Calculated properties

Compound, Case, Functional, Remark, Initial-state O 1s core-level shift (CLS) from the mean O binding energy in the defect-free film [eV], Initial-state chemical shift of the O 1s XPS binding energy from the same atom's defect-free value [eV]
InGaZnO₄ in a low-density amorphous state at 4.75 g/cm³, "O atom (neighbours Ga at 1.83 Å (which has 3 O), In at 2.03 Å (5 O), Zn at 2.10 Å (4 O); 3.14 Å from the defect) at an O vacancy (charge 0; the missing O was bonded to 1 In, 1 Ga and 1 Zn; nearest metals In at 1.6 Å, Ga at 1.7 Å, Zn at 1.8 Å, In at 3.7 Å and Zn at 4.0 Å)", DFT (r2SCAN), not checked against measurements; a learned potential made the glass; with the core hole its sign may differ, -0.29, 0.24